According to PBE, the (0001) surface of alpha-quartz GeO2 (P3221) (7.6 Å film) has a VBM depth below vacuum of 8.19 eV.
According to vdW-DF-cx, a (11-20) slab of Si2CGe (R3m) (10.0 Å thick film) has an E_vac − E_F of 4.56 eV.
According to PBEsol, a (001) slab of trititanium pentoxide (Cmcm) (14.9 Å thick film) has an E_surf of 1.11 J/m^2.
At the PBEsol level, a (11-20) slab of PbCdSSe (R3m) (4.2 Å thick film) shows an E_surf of 0.28 J/m^2.
According to LDA, a (110) slab of LiAsSe2 (C2/m) (10.8 Å thick film) (remark: doubtful: it includes the strain energy of another functional's geometry) has an E_surf of 0.25 J/m^2.
According to r2SCAN, the (111) surface of antifluorite Na2S (Fm-3m) (7.5 Å film) has an average nearest-neighbor distance of 2.803 Å, a slab thickness between the outermost nuclei of 5.496 Å and a minimum interatomic distance of 2.791 Å.
According to PBE, an atomically thin sheet of La2O2Bi2Se3S (remark: doubtful) has a VBM depth below vacuum of 5.12 eV.
According to PBEsol, an atomically thin sheet of GeBiSbTe4 (remark: doubtful) has an electron affinity of 4.22 eV.
According to MACE-MPA-0 (machine-learned potential), the neutral point defect Va(Li) in LiMg (Amm2) (-1.5% biaxial (10-10) strain, 32-atom supercell, Li-rich conditions) has a defect formation enthalpy ΔH_f of 0.81 eV.
At the r2SCAN level, P substituting for As (5-fold site) in HfZrAs3Se (Cmm2) (under +3% of biaxial strain in the (110) plane (on the ordered crystal's own axes), 1 in 12) shows an average DOS within approximately ±0.4 eV of the Fermi level of 0.198 states/eV per atom.
According to r2SCAN+rVV10, the (110) surface of FeCoB (Fmmm) (7.1 Å film) (remark: doubtful: it includes the strain energy of another functional's geometry) has an E_surf of 2.95 J/m^2.
At the LDA level, the (11-20) surface of layered LiTiO2 (R-3m) (7.2 Å film) shows an E_vac − E_F of 2.72 eV.